Simulation summary

We ran PBEsol on BaO3 [Aea2] and found that its heat of formation is -1.44 eV atom⁻¹.